Computed values

Crystal	Case	Functional	Remark	ν̃_harm [cm^-1]
α-cristobalite SiO2(101) with a single-silanol density of 4.9 nm⁻²	band of the Si-O stretch of OH bonded to Si and Zr (one mode per cell) at the reacting site after the step Zr-O-H* + HfCl4 → Zr-O-HfCl3* + HCl (earlier: ZrCl4 binds at O-H and loses Cl as HCl, then H2O replaces the grafted group's Cl with OH, releasing HCl (three times)), 1.6 nm² cell	rev-vdW-DF2	such values missed their lab check in r2SCAN+rVV10; the product may have lower forms; less sure, as it couples to atoms that were held	791